Within transition-state theory on r2SCAN+rVV10, the reaction O-SiHMe2* + H2O → O-SiMe2(OH)* + H2 (co-reactant's ligand exchange; following O-H* + SiH2Me2 → O-SiHMe2* + H2; the grafted Si is bonded to one O of the surface) on (101) surface of α-cristobalite SiO$_2$ with 4.9 Q³ silanols per nm² (computational cell spanning 1.63 nm^2) (remark: this method missed its lab check on barriers) is found to have a log10 of the reaction rate per free site (s⁻¹) from the gas phase at 1 Torr and 100 °C of -9.0, a log10 of the reaction rate per free site (s⁻¹) from the gas phase at 1 Torr and 200 °C of -7.1, a log10 of the reaction rate per free site (s⁻¹) from the gas phase at 1 Torr and 300 °C of -5.9, a log10 of the reaction rate per free site (s⁻¹) from the gas phase at 1 Torr and 400 °C of -5.1, a log10 k for the surface reaction of the adsorbed reactant (k in s⁻¹, 100 °C) of -7.6 and a log10 k for the surface reaction of the adsorbed reactant (k in s⁻¹, 200 °C) of -3.9.

the gas-phase reaction Ru(cyclo[CHCHCHCHN])(EtCp) + Si(NH2)4 → Ru(cyclo[CHCHCHCHN])(NHSi(NH2)3) + EtCpH (second reactant: a molecular model of an amino group; surface modeled: silicon nitride; EtCpH: 1-ethylcyclopentadiene) was studied in r2SCAN-D4//ωB97X-D3(BJ) (remark: not checked against measurements; the new group bends back onto the metal, which a surface may not allow), where its Δ$_r$H(298 K) equals 187.8 kJ mol⁻¹.

Within r2SCAN on r2SCAN+rVV10 geometries, a Cl atom (in Cl3Si; bonded to Si; Cl-Si 2.01 Å; one of 2 alike) of reacted SiCl4 (split into Cl3Si (on O) and Cl (on In)) on C-type (bixbyite) In$_2$O$_3$(111) without adsorbates (coverage = 0.56/nm2) (remark: other products may be lower) is found to have a net Bader charge of the chlorine atom in the ground state of -0.72 e, a Bader charge on core-ionised Cl, counting the hole's positive charge of 0.05 e, a Bader electrons gained by the adsorbate upon core-hole creation (overestimates the charge transfer) of 0.13 and a difference between the highest and lowest initial-state Cl 2p3/2 shifts of like atoms of 0.06 eV.

Within r2SCAN ΔSCF on r2SCAN+rVV10 geometries, an F atom (bonded to La of the surface; accepting 2 H bonds from O) of reacted ClF3 (split into ClF2 (on La) and F (on La)) on hydroxylated hexagonal La$_2$O$_3$(0001) surface at a coverage of 10.0 OH nm⁻² (coverage = 0.83/nm2) (remark: not checked against measurements; one of several forms of this termination; the surface is metastable, as it has a lower form; other products may be lower) is found to have a F 1s CLS, initial-state component, relative to F bonded to Cl in ClF$_3$(g), 3-atom mean of -4.15 eV.

A lutetium–tungsten defect pair (LuHf–WHf) in monoclinic HfO$_2$ [P2$_1$/c] (most stable geometry for each charge state) was studied in r2SCAN meta-GGA (remark: the supercell may bias an open shell's anisotropy; not checked against measurements), where its lowest principal value of the defect elastic dipole, q = -1, Fermi energy at the valence-band maximum (expansion positive) equals 0.7 eV, its P$_2$ (principal elastic dipole components ordered P$_1$ ≤ P$_2$ ≤ P$_3$, positive = expansive), q = -1, E$_F$ = E$_{VBM}$ equals 2.4 eV and its largest principal elastic dipole component, q = -1, Fermi level referenced to and set at the VBM (positive sign for lattice dilation) equals 7.1 eV.

A carbon–nitrogen defect pair (CSi–NC) in 4H-SiC [P6$_3$mc] (4H polytype, charge -1, on the Si site with 4 C at 1.88 to 1.89 Å and the C site with 4 Si at 1.88 to 1.90 Å, atom: Si with 1 N at 1.77 Å and 3 C at 1.88 to 1.89 Å, 1.8 Å from the defect) was studied in PBEsol ΔSCF on r2SCAN geometries (remark: such values missed their lab check; the frozen core may make Si's shifts 10 to 20% too large), where its ΔE$_B$(Si 2p) relative to the same site in the perfect lattice equals -0.03 eV and its Si 2p core-level binding energy shift relative to the average over Si sites in the perfect crystal equals -0.01 eV.

Within r2SCAN ΔSCF on HSE06 geometries, a Hf atom (bonded to 6 O at 2.03 to 2.58 Å and 1 N at 2.14 Å; bonded to the added N; 0.8 Å into the orthorhombic Hf0.5Zr0.5O2 from the interface) at an O vacancy with added N (charge +1; 0.6 Å into the orthorhombic Hf0.5Zr0.5O2 from the interface) in a stack of orthorhombic Hf$_{0.5}$Zr$_{0.5}$O$_2$(100) slab supported on non-crystalline SiO$_2$ (remark: atoms' shifts narrowly missed their lab check; one small model of the interface; the alloy is an ordered stand-in; includes a wider rearrangement of the stack; the frozen core made Hf's shifts 21% too large in test molecules) is found to have a Hf 4f BE shift with respect to the mean line of pristine o-Hf$_{0.5}$Zr$_{0.5}$O$_2$ of 0.23 eV.

A Ga atom (bonded to 5 O; 2.79 Å from the defect) at interstitial H (charge -1; as a hydroxyl; nearest metals Ga at 2.3 Å, Ga at 2.8 Å, Ga at 2.8 Å, Ga at 2.8 Å and Ga at 3.2 Å) in indium gallium oxide (amorphous, 1 In per 5 Ga) was studied in HSE06 on r2SCAN geometries (remark: such values missed their lab check; a learned potential made the glass; the structure isn't a minimum in HSE06; metals trap two of the electrons, and in HSE06 such forms are almost never as stable as charge +1), where its nuclear quadrupole coupling constant C_Q of ⁷¹Ga equals -10.4 MHz.